Calculated properties

## non-crystalline SiO2 carrying 4.1 OH per nm² of surface, Sn atom (in a molecule with no bond to the surface; bonded to 4 N) of intact adsorbed Sn(NMe2)4, coverage 0.69 per nm²
PBEsol ΔSCF on r2SCAN+rVV10 geometries results
remark: its lab check passed, but had no case like this; one small patch, and a learned potential made the glass; the surface is metastable, as it has a lower form; its calibration, in a metal, may not carry over; at best metastable, as a reacted form is lower
Sn 3d5/2 BE (vs. E_vac of the adsorbate-free surface, one-point calibration to experiment): 492.20 eV

## bare rutile SnO2(110)
HSE06 ΔSCF on r2SCAN+rVV10 geometries results
remark: its lab check passed, but had no case like this; its calibration, in a metal, may not carry over
Sn 3d5/2 binding energy (interior line, about 6 Å deep, referenced to the vacuum level, calibrated to one measured line): 493.20 eV

## bare Si(100), with buckled dimers (p(2×2)), Sn atom (in Cl2Sn; bonded to 2 Cl, and to Si of the surface) of reacted SnCl4 (split into Cl2Sn (on Si) and 2 × Cl (on Si)), coverage 0.85 per nm²
r2SCAN ΔSCF on r2SCAN+rVV10 geometries results
remark: its lab check passed, but had no case like this; its calibration, in a metal, may not carry over; other products may be lower; less sure, as electrons probably drifted into a level that the hole pulls down
Sn 3d5/2 BE (vs. E_vac of the adsorbate-free surface, one-point calibration to experiment): 491.81 eV